DFT results

Task: estimate the hybrid DFT (HSE06) result for Cd2HgSe2Te [Cm].
Answer: calculated largest Eg near the Fermi energy 0.757 eV and calculated occupied-unoccupied gap 0.757 eV